Calculated properties

Fe2Pd5 in C2/c by PBEsol+DMFT => highest long-lived on-site d-electron moment in the paramagnetic (PM) phase 2.940 μB, max. d-shell μ_inst 3.055 μB
BaRh2P2 in I4/mmm, Ir_Rh center, 1-in-10 replacement by PBEsol+DMFT => highest long-lived on-site d-electron moment in the paramagnetic (PM) phase 0.079 μB, max. d-shell μ_inst 1.205 μB
PdNiP in P4/nmm, (100) surface, 14.3 Å film by PBEsol+DMFT => highest long-lived on-site d-electron moment in the paramagnetic (PM) phase 0.056 μB, max. d-shell μ_inst 1.004 μB, quasiparticle mass renormalisation 1.149
Sc2PdAg in Fm-3m, neutral V_Ag center, 32-atom simulation cell by PBEsol+DMFT => highest long-lived on-site d-electron moment in the paramagnetic (PM) phase 0.003 μB, max. d-shell μ_inst 0.749 μB